Computed values

vdW-DF2 gives Rb2Na2Mg3ZnAs4 (Fmm2) a volume of 28 Å³/atom.

r2SCAN predicts that Au2 In3 Ir1 (P4/mmm) (remark: without LO-TO splitting) has a top optical phonon of 159 cm-1.

HSE06 predicts that Ba2 Ge3 Rh2 Si3 (C2) has a density of states within about 0.2 eV of the Fermi level of 0.347 states/eV per atom.

r2SCAN predicts that Nb1 Rb1 S2 (P-6m2) has a hole mass (harmonic mean over directions) of 0.462 m_e.

GAM gives Ag1 Ir1 S2 (P-3m1) a volume of 19 Å³/atom.

r2SCAN gives ordered BeS<sub>0.8</sub>Te<sub>0.2</sub> (I-4m2) (remark: without LO-TO splitting) a top optical phonon of 632 cm-1.

PBEsol predicts that Ag2 Cd1 Se4 Sn1 (I-42m) ((110) biaxial strain, ε = +1.5%) has an energy relative to the unstrained cell of 2.738 meV/atom and a mean in-plane stress, positive in tension of 1.092 GPa.

SCAN gives Au3 Ge1 Sr2 (R-3m) a density of states within about 0.2 eV of the Fermi level of 0.377 states/eV per atom.